Computed values

Compound & System & Method & Remark & Result \\
\hline
dried amorphous SiO2, with strained, exposed Si and 1.4 free OH per nm² & surface Si atom (bonded to 3 O, and to O of the adsorbate; 1.5 Å below the adsorbate-free surface's top heavy atom) beside reacted Si(OEt)4 (split into C6H15O3Si (on O) and C2H5O (on Si)), coverage 0.69 per nm² & HSE06 ΔSCF on r²SCAN+rVV10 geometries & its lab check passed, but had no case like this; one small patch, and a learned potential made the glass; the surface is metastable, as it has a lower form; other products may be lower & core-level Si 2p3/2 binding energy (from the vacuum level of the adsorbate-free surface, calibrated to one measured line) 109.10 eV; core-level Si 2p3/2 binding-energy shift (relative to the substrate's own line) 0.24 eV \\
bare Si(100) in the p(2×2) buckled-dimer reconstruction & surface Si atom (bonded to 3 Si, and to N of the adsorbate; 0.4 Å below the adsorbate-free surface's top heavy atom) beside reacted SiH3(NiPr2) (split into C6H16NSi (on Si) and H (on Si)), surface concentration Γ = 0.85 nm⁻² & r²SCAN ΔSCF on r²SCAN+rVV10 geometries & its lab check passed, but had no case like this; other products may be lower & core-level Si 2p3/2 binding energy (from the vacuum level of the adsorbate-free surface, calibrated to one measured line) 105.31 eV; core-level Si 2p3/2 binding-energy shift (relative to the substrate's own line) 1.06 eV; initial-state part of the Si 2p3/2 shift (relative to the substrate's own line) 0.98 eV; final-state (screening) part of the Si 2p3/2 shift (relative to the substrate's own line) 0.08 eV \\